DFT results

| Crystal | Space group | Method | net magnetic moment μ [μB per atom] |
|---|---|---|---|
| tetragonal CdLaAsO | P4/nmm | DFT-r2SCAN | 0.00 |